## Zn2SnSiSb2P2 (space group P1)
r2SCAN+rVV10 results
remark: doubtful: it includes the strain energy of another functional's geometry
enthalpy of mixing ΔH_mix from the I-4 end members Zn2SnSiP4 and Zn2SnSiSb4: 31.18 meV/atom